Calculated properties

SiC (P6<sub>3</sub>mc, hexagonal), B on C's site at the single Shockley stacking fault (3,1) on (0001), 4H polytype, Zhdanov notation read towards the Si face, charge state -1, referenced to its bulk cubic site on the lower-energy side of the polar fault | PBEsol on rescaled r2SCAN geometries (VASP) (remark: not checked against measurements; uncertain by about 0.005 eV from the potential step across the fault) | site energy at 0.9 Å from the fault center toward the cation face (cubic stacking) -0.049 eV | site energy E<sub>site</sub> in cubic (ABC) stacking at a distance of 1.6 Å from the central plane of the fault in the anion-face direction 0.039 eV
GaAs (F-43m, cubic), Sn on Ga's site at the extrinsic stacking fault on (111), +1 charge state, referenced to the corresponding bulk site on the energetically favored side of the polar fault | PBEsol on rescaled r2SCAN geometries (VASP) (remark: not checked against measurements; uncertain by about 0.005 eV from the potential step across the fault) | site energy E<sub>site</sub> in cubic (ABC) stacking at a distance of 1.2 Å from the central plane of the fault in the anion-face direction -0.011 eV | E<sub>seg</sub> (hexagonal stacking, 2.0 Å from the fault midplane toward the cation face) -0.029 eV
GaP (F-43m, cubic), Sb on Ga's site at the antiphase boundary on (110), boundary with a lateral offset from the ideal structure, 0 charge state, energy at its bulk site set to zero | HSE06 on r2SCAN geometries (VASP) (remark: not checked against measurements; the reference site may not be converged) | site energy ΔE with a coordination shell of 3 P and 1 Ga, 0.9 Å from the central plane of the planar defect -0.831 eV | segregation energy at a site with 4 phosphorus neighbours, 2.9 Å from the fault centre -0.496 eV
Ge (Fd-3m, cubic), Al on Ge's site at the extrinsic stacking fault on (111), -1 charge state, referenced to the corresponding site in the bulk | HSE06 on r2SCAN geometries (VASP) (remark: not checked against measurements) | segregation energy in a cubic-stacked layer 1.2 Å from the fault centre 0.005 eV | site energy at 2.0 Å from the fault center (hexagonal stacking) 0.008 eV | site energy at 4.5 Å from the fault center (hexagonal stacking) 0.002 eV
Si (Fd-3m, cubic), interstitial Li at the extrinsic stacking fault on (111), net charge +1, measured from its minimum-energy position in the bulk | PBEsol on rescaled r2SCAN geometries (VASP) (remark: not checked against measurements) | segregation energy at a site with 4 silicon neighbours, 0.4 Å from the fault centre -0.026 eV | segregation energy at a site with 6 silicon neighbours, 3.2 Å from the fault centre -0.143 eV